First-principles data

Compound; Space group; Method; Remark; Mixing energy relative to PdAl2 and PdSn2 in the Fm-3m structure [meV per atom]
Pd2Al3Sn; Pn-3m; hybrid DFT (HSE06); doubtful; 5.180